Computed values

r2SCAN meta-GGA run on Sc6In2O (Fm-3m), (111) surface finished: surface energy per unit area = 1.10 J/m^2
r2SCAN+rVV10 run on vertical platinum disulfide/MoxW1−xSe2 (x = 0.25) heterostructure of monolayers finished: interfacial binding energy (Eb) = 16.2 meV/Å^2, interfacial distance = 3.47 angstrom, interfacial dipole step ΔV = 0.107 eV
r2SCAN+rVV10 with HSE06 band edges run on tantalum disulfide contact to α-In2Se3 monolayer (octahedral indium down) (remark: this method failed a lab check: a barrier's change between two contacts, against spectra) finished: barrier height ΦBn = 0.656 eV, barrier height ΦBp = 0.882 eV
r2SCAN+rVV10 run on LaCuO2(11-20) (R-3m) covered by potassium azide (001) (I4/mcm) finished: W_sep = 0.542 J/m^2, shortest distance across the interface = 2.66 angstrom, interface dipole barrier = 1.86 eV
HSE06 + SOC run on silicon/Ge1−xSnx (x = 0.125) interface, pseudomorphic on Ge(001) finished: electron barrier from Si into Ge0.875Sn0.125 = 0.692 eV, hole barrier from Si into Ge0.875Sn0.125 = -0.777 eV, calculated energy gap of Si = 0.469 eV
r2SCAN+rVV10 with HSE06 band edges run on vertical PtSeS/molybdenum ditelluride heterostructure of monolayers finished: electron barrier from MoTe2 into PtSeS = -0.698 eV
r2SCAN meta-GGA run on Si1 Zr2 (I4/mcm) finished: formation energy from the elements = -0.83 eV/atom; vs experiment: formation enthalpy -0.7203 eV/atom (tetragonal)
HSE06 hybrid DFT run on In1 O6 Sc1 Te1 (P321) finished: calculated smallest direct band-gap energy Eg,dir = 4.79 eV